* CdCo3N (space group Pm-3m, cubic), spins ferromagnetic: PBEsol total magnetic moment per atom 0.6 μB/atom
* Pt4Se7Te (space group Cm, monoclinic), -1.6% biaxial strain in the (001) plane: r2SCAN+D3(BJ) volume per atom 21 Å3/atom
* B2 RuAl (space group Pm-3m, cubic): PET-OMat-S (machine-learned potential) (remark: without LO-TO splitting) highest phonon wavenumber at q = 0 (without LO–TO splitting) 305 cm^-1
* Fe2BiScO6 (space group R3, rhombohedral), spins ferromagnetic: WC mean density of states in a window of roughly ±0.2 eV centred on E_F 0.478 states/eV per atom, spin polarization around the Fermi energy -99.46 %, largest local magnetic moment (spin contribution) 3.277 Bohr magnetons